[r²SCAN+D3(BJ)] ZrSSe [Cm, #8]: average distance from the Zr site to its 6 nearest neighbors = 2.647 Å
[r²SCAN+D3(BJ)] Zr4GeSSe9 [Cm, #8]: average distance from the Zr site to its 6 nearest neighbors = 2.672 Å